Calculated properties

LiNiMnO4 [#74] by r²SCAN+U → density 4.57 g/cm³, energy above competing phases 10 meV/atom
AuInHfO5 [#19] by r2SCAN → density 8.77 g/cm³, energy above competing phases 45 meV/atom, cohesive energy 5.32 eV/atom
Cu2NbO3 [#13] by r2SCAN → density 6.21 g/cm³, energy above competing phases 50 meV/atom, cohesive energy 5.55 eV/atom, states at Fermi level 0.15 per eV per atom
In2MoO3 [#1] by r2SCAN → density 6.87 g/cm³, energy above competing phases 63 meV/atom, cohesive energy 4.67 eV/atom, states at Fermi level 0.13 per eV per atom
Y2PtP2S [#147] by r²SCAN+rVV10 → density 6.49 g/cm³, energy above competing phases 243 meV/atom, cohesive energy 5.66 eV/atom, states at Fermi level 0.48 per eV per atom
Li3Ga3Ge2Si [#115] by r2SCAN → density 4.31 g/cm³, energy above competing phases 5 meV/atom, cohesive energy 3.15 eV/atom
CaCoSi [P4/nmm] by r2SCAN → density 3.86 g/cm³, energy above competing phases 8 meV/atom, cohesive energy 4.30 eV/atom, states at Fermi level 0.43 per eV per atom
Sr2CoSe4 [#57] by r2SCAN → density 5.03 g/cm³, energy above competing phases 183 meV/atom, cohesive energy 3.95 eV/atom